| crystal | space group | method | Θ_D (elastic) [K] |
|---|---|---|---|
| PbSr2F6 | Immm | r²SCAN | 311.8 |